Formula	Symmetry	System	Theory	Refractive index at 193 nm on HSE06's bands	Birefringence at 193 nm on HSE06's bands
LuSb3O6	Pc	wavelength: 193	HSE06 hybrid DFT	2.48	0.258
F$_{5}$LiPd	C2/c	wavelength: 193	HSE06 hybrid DFT	1.96	0.728